First-principles data

- SrLaMgTaO6 (Pc): r²SCAN distance to the next valence band 0.00 eV
- spinel CdAl2S4 (Fd-3m): r²SCAN distance to the next valence band 0.00 eV
- KClF (I4/mmm): r²SCAN distance to the next valence band 0.00 eV
- K2CeCdS4 (P2/m): r2SCAN+rVV10 distance to the next valence band 0.18 eV
- RbAc(SO4)2 (P-1): r²SCAN distance to the next valence band 0.03 eV
- C12H8Br2S (Pc): r2SCAN+rVV10 distance to the next valence band 0.00 eV
- RbCd2ScBr8 (C2/m): r2SCAN+rVV10 distance to the next valence band 0.00 eV
- KAgClF (P6_3mc): r2SCAN+rVV10 distance to the next valence band 0.00 eV
- Rb2NaOBr (P4/mmm): r2SCAN+rVV10 distance to the next valence band 0.00 eV
- AgCuS (Cmcm): r²SCAN distance to the next valence band 0.19 eV
- Rb6OTe2 (P-3m1): r2SCAN+rVV10 distance to the next valence band 0.00 eV
- C18H20O2 (P-1): r2SCAN+rVV10 distance to the next valence band 0.02 eV
- Rb2HAsO4·6H2O (Cc): r²SCAN distance to the next valence band 0.00 eV
- LiBaInF6 (P-31c): r²SCAN distance to the next valence band 0.00 eV
- La3Hf2O4N3 (Imm2): r²SCAN distance to the next valence band 0.20 eV
- Sr2Ag2AsP (P-6m2): r²SCAN distance to the next valence band 0.00 eV
- In2Ge2O7 (Fd-3m): r²SCAN distance to the next valence band 0.00 eV
- MgHg2F6 (P4_2/mnm): r²SCAN distance to the next valence band 0.00 eV
- SrYAuTe3 (Cmcm): r2SCAN+rVV10 distance to the next valence band 0.05 eV
- Cs3ZnI5 (Pnma): r2SCAN+rVV10 distance to the next valence band 0.00 eV
- C4H12BN (P-1): r2SCAN+rVV10 distance to the next valence band 0.03 eV
- NaIn3S5 (Pbam): r²SCAN distance to the next valence band 0.00 eV
- Li4AlSbO6 (C2): r²SCAN distance to the next valence band 0.10 eV
- Cs2PtBr4Cl2 (I4/mmm): r2SCAN+rVV10 distance to the next valence band 0.31 eV